compound  symmetry  case  functional  remark  result
HfSeTe  -  neutral V_Te defect in a sheet, vs. pure elements, 48 atoms/cell  PET-OMAD-S (machine-learned potential)  -  E_form 2.03 eV
GaAl2PAs2(0 1 0) slab  Imm2  thickness t = 12.0 Å  HSE06@PBE  -  ionisation energy 5.67 eV
CuBiSCl2  Cmcm  neutral Bi_i defect, vs. pure elements, 30 atoms/cell  r2SCAN+rVV10  doubtful: it includes the strain energy of another functional's geometry  E_form 3.67 eV
ordered Zr0.5Ti0.5O2(0 0 1) slab  P2/c  thickness t = 5.2 Å  PBE  -  ionisation energy 6.24 eV
ordered Hg0.5Zn0.5Te(11-20) slab  R3m  thickness t = 4.4 Å  LDA  -  ionisation energy 5.33 eV
MgHgSeTe  P3m1  -  PET-MAD-S 1.6 (machine-learned potential)  -  cell volume per atom 31.5 A^3/atom
rutile GeO2  P42/mnm  Cl substituting for O, 1 in 16  PBEsol+D3  -  calculated HOMO-LUMO energy gap ΔE_HL 0.000 eV
CdI2-type SnSe2  -  nanosheet, 2 layers thick  PBE+D3(BJ)  -  ionisation energy 5.93 eV